Calculated properties

zinc-blende SiGe (#216) / PBE / a-axis lattice constant 5.597 angstrom / density 3.816 g cm⁻³ / average distance from each atom to its closest neighbor 2.424 angstrom / minimum interatomic distance excluding H atoms 2.424 angstrom